Calculated properties

According to harmonic transition-state theory on RPBE//rev-vdW-DF2, the reaction Rh(hfac)(CO)2* → Rh(CO)2* + hfac* on Rh(211) precovered with 10.1 H per nm² (1.78 nm² cell, hfac: hexafluoroacetylacetonate) (remark: the barrier may be far too high, as the path may not begin at the reactant's lowest pose; DFT didn't follow the whole path; may be too fast, as any rise to the separated fragments isn't counted; the reactant is unbound in this method, so this means little) has a log10(k_1/s⁻¹), forward step, T = 200 °C of 7.0, a log10(k_1/s⁻¹), forward step, T = 300 °C of 8.2 and a log10(k_1/s⁻¹), forward step, T = 400 °C of 9.0.

At the HSE06 on r2SCAN geometries level, germanium (space group Fd-3m) substitutionally doped with zinc to 6.8×10²⁰ atoms/cm³ (1.56 atomic percent) (neutral dopants in a periodic supercell, undoped r2SCAN lattice parameters, without SOC, CBM taken at L) (remark: not checked against measurements) shows a distance of E_F below the VB edge (undoped host, equal number of holes, jellium countercharge) of 0.495 eV.

According to r²SCAN, migration of the S interstitial in Ru2Al3 (I4/mmm) (transition state (highest barrier) for (001) in-plane diffusion, S surrounded by 3 Al and 2 Ru, host Al off its lattice positions) (remark: rough, from a coarse k-mesh) has a V_rel of 22.4 Å^3.

According to rev-vdW-DF2, CH3N(CH3)CH2CH2N(CH2)CH2 adsorbed on Co/Si-terminated CoSi2(110) has a nearest-neighbour C_ads–Co_surf distance of 2.04 Å, a nearest-neighbour C_ads–Si_surf distance of 1.96 Å, a nearest-neighbour N_ads–Si_surf distance of 1.92 Å, a nearest-neighbour N_ads–Co_surf distance of 2.30 Å, a d_max(C-N) within the adsorbate of 1.53 Å and a d_C–C of the adsorbed species of 1.51 Å.

According to r2SCAN+rVV10//rev-vdW-DF2, the reaction NiCp(NO)* → Ni(Cp)* + NO* on Si-terminated NiSi2(111) precovered with 15.6 Si per nm² (1.15 nm² cell) (remark: this method puts whole depositions too far uphill; the surface itself rearranges) has a reaction energy for separately adsorbed reactants and products of -0.13 eV.

According to LAK on r2SCAN geometries, a Zn atom (bonded to 4 O; 3.69 Å from the defect) at an O vacancy with one H 2.2 Å away (charge -1; as H on metal; the missing O was bonded to 2 In and 1 Zn; the metals nearest to the vacant site are In at 1.6 Å, In at 1.8 Å, Zn at 2.3 Å, In at 3.2 Å and In at 3.3 Å) in non-crystalline In-Zn oxide of metal composition In:Zn = 1:1 (remark: such values missed their lab check; a learned potential made the glass; the structure isn't a minimum in HSE06; it may ionize in a larger cell; metals trap two of the electrons, and in HSE06 such forms are almost never as stable as charge +1) has a ⁶⁷Zn quadrupole coupling constant (C_Q) of -20.5 MHz.

At the r2SCAN+rVV10//rev-vdW-DF2 level, SiH2Cl on Ru/Si-terminated RuSi(110) (CsCl type) with 7.2 Cl/nm² precoverage (surface cell area 0.97 nm²) (remark: the same calculation in rev-vdW-DF2 missed its lab check on clean surfaces) shows a formation energy (gas-phase references: SiH4, HCl, H2) of -1.67 eV and a change in adsorbate binding energy from the clean surface (positive = weakened, negative = strengthened) of 0.71 eV.

According to RPBE//r2SCAN+rVV10, a neutral Si atom on P's site in adsorbate-free GaP(110) (1.25 nm² surface cell) (remark: r2SCAN+rVV10 missed its lab check) has a segregation energy, 6th atomic layer → first (top) atomic layer (negative = favourable) of -0.19 eV, a total-energy difference E_2nd layer − E_6th layer of -0.08 eV, a 6th-to-3rd-layer segregation energy, negative when segregation is favoured of -0.01 eV and a segregation energy from layer 6 to layer 4, negative if favorable of -0.03 eV.

At the r2SCAN+rVV10//rev-vdW-DF2 level, SiH2I2 adsorbed on Ni/Si-terminated NiSi(111) precovered with 1.9 (Cp) per nm² (1.54 nm² cell) (remark: the same calculation in rev-vdW-DF2 missed its lab check on clean surfaces; an adsorbed state may be short-lived; the clean surface's cell may differ in width; it binds differently on the clean surface) shows a change in adsorbate binding energy from the clean surface (positive = weakened, negative = strengthened) of 0.10 eV.

According to r2SCAN with half a core hole, an O atom (of a hydroxyl; neighbours Ga at 1.88 Å (which has 4 O), In at 2.15 Å (6 O); H at 0.975 Å; 0.98 Å from the defect) at interstitial H (charge +1; as a hydroxyl; nearest metals Ga at 2.4 Å, Ga at 2.6 Å, In at 2.7 Å, Ga at 2.8 Å and Ga at 3.0 Å) in amorphous mixed oxide of indium, gallium and zinc in the atomic proportions 2:3:1 (broadening of 1 eV, energy axis shifted so the ZnO peak matches experiment) (remark: such values missed their lab check; a learned potential made the glass) has an oxygen K-edge photoabsorption onset (defined by σ reaching 0.25 Mb) of 534.53 eV, a spectral centroid E_c of the oxygen K-edge absorption in the range 528 to 548 eV of 540.06 eV, a position of the 1st of 2 absorption peaks at the O K edge of 536.4 eV and a position of the 2nd of 2 oxygen K-edge absorption peaks of 539.9 eV.

At the HSE06 level, Nb incorporated on the Sn sublattice paired with Ga incorporated on the Sn sublattice in tetragonal rutile SnO2 (charge +1, spin 1/2, about Cs symmetry, nucleus: O with 1 Ga at 2.17 Å and 2 Sn at 2.19 to 2.21 Å, with the most spin) shows a ¹⁷O HFC principal value A_ii (lowest in magnitude) of 78.7 MHz, an intermediate-magnitude principal value of the ¹⁷O hyperfine tensor of 79.4 MHz, a ¹⁷O A-tensor eigenvalue of largest magnitude of -317 MHz and a core contribution to the ¹⁷O Fermi contact term of 114 MHz.

At the HSE06 level, Ta incorporated on the Hf sublattice paired with Si incorporated on the Hf sublattice in baddeleyite-type HfO2 (ground-state configuration in each charge state) (remark: not checked against measurements) shows a trap level E_t − E_v (0/1-) of 4.75 eV, a pressure derivative of the (0/-1) level position above the valence-band maximum of 33 meV/GPa and a pressure coefficient of E_C − ε(0/-1) of -32 meV/GPa.

At the HSE06 on r2SCAN geometries level, a Zn atom (bonded to 5 O; 3.75 Å from the defect) at interstitial H (charge -1; as a hydroxyl; nearest metals Zn at 2.2 Å, Zn at 2.5 Å, Zn at 2.6 Å, In at 2.8 Å and In at 2.9 Å) in non-crystalline In-Zn oxide of metal composition In:Zn = 1:2 (remark: such values missed their lab check; a learned potential made the glass; it may ionize in a larger cell; metals trap two of the electrons, and in HSE06 such forms are almost never as stable as charge +1; the sign means little, as η is near 1) shows a ⁶⁷Zn quadrupole coupling constant (C_Q) of -12.9 MHz.

At the r2SCAN+rVV10//rev-vdW-DF2 level, the reaction Ir(cod)(Cp)* → Ir(cyclo[CCH2CH2CHCHCH2CH2CH])(Cp)* + H* on Ir(111) precovered with 7.4 O per nm² (1.61 nm² cell, cod: 1,5-cyclooctadiene) (remark: the same calculation in rev-vdW-DF2 missed its lab check on clean surfaces' barriers; the barrier may be too high, as the path starts above the reactants' lowest state; any barrier to entering the layer is left out) shows an apparent activation barrier, referenced to the gas-phase reactant of -0.47 eV.

According to r2SCAN on HSE06 geometries, Hf incorporated on the Si sublattice paired with B incorporated on the Si sublattice in β-Si3N4 (P6_3/m) (charge 0, spin 1/2, about Cs symmetry, nucleus: N with 1 B at 1.56 Å and 2 Si at 1.73 to 1.74 Å, 2.5 Å from the atom with the most spin, mean of 2 alike) (remark: in a test radical the isotropic part was over 25% off the all-electron value) has an isotropic ¹⁴N hfcc of 5.43 MHz and a ¹⁴N anisotropic hyperfine constant b (A∥ = a + 2b) of 3.07 MHz.

At the HSE06 on r2SCAN geometries level, an O atom (bonded to 2 Ga and 1 Zn; 3.15 Å from the defect) at an O vacancy (charge +2; the missing O was bonded to 3 Ga; nearest metals Ga at 1.8 Å, Ga at 1.8 Å, Ga at 2.3 Å, Zn at 3.3 Å and Zn at 3.4 Å) in non-crystalline Ga-Zn oxide of metal composition Ga:Zn = 1:1 (remark: such values missed their lab check; a learned potential made the glass; includes a lasting rearrangement of the glass; the sign means little, as η is near 1) shows a ¹⁷O quadrupolar coupling constant C_Q of 5.56 MHz.

According to rev-vdW-DF2, surface-bound SiCl2I2 on silicon-terminated Mo5Si3(110) has a nearest-neighbour I_ads–Mo_surf distance of 2.83 Å, a r(Cl–Si) within the adsorbate of 2.06 Å and a d_max(Si-I) within the adsorbate of 2.66 Å.

At the ωB97X-D3(BJ) level, gaseous Mo(C2Me2)(CO)5⁺ (doublet, cation of: (2-butyne)pentacarbonylmolybdenum) shows a min. Mo-C distance (centre to ligand) of 2.077 Å, a longest centre–ligand distance r_max(Mo–C) of 2.179 Å, a smallest C–Mo–C valence angle of 87 deg, a maximum C-Mo-C angle of 180 deg, a smallest C-Mo-C2Me2 angle of 90 degrees and a largest C-Mo-C2Me2 angle of 180 degrees.

According to HISS, an S vacancy with added 2 H near the interface of amorphous HfO2 on monolayer WS2 (1.5 Å into the monolayer WS2 from interface 1) (remark: one site in one model; the passivant doesn't stay bonded at the defect; its depth differs with its charge; the same calculation in HSE06 missed its lab check) has a trap level E_t(+2/+1) measured from E_V of the WS2 monolayer of 1.26 eV and a trap level E_t(+1/0) measured from E_V of the WS2 monolayer of 1.65 eV.

According to LC-ωPBE-D3(BJ)/SMD//B3LYP-D4, the aqueous GaCl2(H2O)-NH2 + HF reaction (Ga–N cleavage, GaN cluster model) (with 3 extra explicit water molecules and 1 M etchant, route where the new group first attaches to the metal) (remark: this method missed its lab check; includes the metal's uptake of water; the metal may hold too few waters) has a Gibbs free energy of the intermediate (bond intact, new non-water ligand on the metal) relative to the separated reactants at 25 °C of 13.3 kJ/mol and a Gibbs free energy of TS2 (Ga–N bond cleavage with H transfer) relative to the separated reactants at 25 °C of 48.2 kJ/mol.

At the r2SCAN+rVV10 level, SiMe3Cl adsorbed on GaAs(100)-(2×2), ending in As dimers with one H each (molecular adsorption, coverage 0.78 nm⁻²) shows a surface deformation energy of 0.01 eV, a distortion energy of the adsorbate, E_dist,ads of 0.01 eV, an E_int between the deformed adsorbate and surface of -0.46 eV and an E_ads,nl (nonlocal dispersion part of the adsorption energy) of -0.33 eV.

According to rev-vdW-DF2, the surface step SiI3N(CH3)2* → N(CH3)2* + SiI3* on molybdenum/silicon-terminated tetragonal MoSi2(110) has a r(N···Si) of the scissile bond in the transition structure of 3.88 Å, a ν_imag of the transition state (magnitude, slab frozen) of 201 cm-1, a q_Bader(ads) at the TS of -0.82 e and a ZPE correction to the forward barrier of -0.06 eV.

At the r2SCAN on r2SCAN+rVV10 geometries level, intact adsorbed Zr(NMe2)4 on F-covered Si(100)-p(2×1) with all dimers doubly occupied (one F per dimer Si) (adsorbed at an areal density of 0.85/nm²) (remark: at best metastable, as a reacted form is lower) shows an adsorbate-induced vacuum level shift relative to the adsorbate-free surface of -1.48 eV.

At the binary-encounter-Bethe (BEB) theory on G0W0 levels//ωB97X-D3(BJ) level, gaseous IrOCl (name: chlorooxoiridium) (remark: not checked against measurements) shows a peak value of the total electron ionisation cross-section Q_ion of 10.4 Å² and an electron energy at the peak of the ionisation cross section of 78 eV.